First-principles data

Within PBEsol, AuIn3SnSb (space group Pmm2) is found to have a DOS near EF (about ±0.4 eV) of 0.502 states/eV per atom.